Simulation summary

| compound | symmetry | system | theory | result |
|---|---|---|---|---|
| KPbVO<sub>4</sub> | No. 4 | spin polarization neglected | r2SCAN | volume 17.7 Å³/atom |
| Re5MnB2 | Amm2 | - | r2SCAN | calculated band gap 0.00 eV |